DFT results

* BiSbSeTe2 (R3m): PET-MAD-S 1.6+D3(BJ) (machine-learned potential) E_f -0.29 eV/atom